Simulation summary

compound & space group & system & functional & remark & classical electron trapping barrier from configuration-coordinate potential energy curves, defect charge +1 before capture [eV] & height of the crossing point above the initial-state minimum in the configuration coordinate diagram, hole capture at q = 0 [eV] \\
\hline
wurtzite GaN & P63mc & Ca on Ga's site next to Mn on Ga's site, net spin 2 μB at charge +1 and 3 μB at charge 0 & r2SCAN meta-GGA & from an extrapolated curve; such barriers missed their lab check, and real ones can be far lower & 0.33 & 0.02 \\